Simulation summary

compound; space group; method; result
K2AgMnBr5; Cmc21; r2SCAN+U+rVV10; ΔE to next VB (same spin) 0.00 eV
S8O; Pca21; r2SCAN+rVV10 shifted to the HSE06 gap; "energy at which direct absorption first reaches 1 per micrometre 3.30 eV; calculated absorption edge offset above Eg 0.10 eV; energy at which direct absorption first reaches 10 per micrometre 3.50 eV; direct-transition absorption coefficient α(589 nm) 0.00 per μm; ideal solar cell efficiency for a 0.5 μm thick absorber with direct absorption only 2.1 %"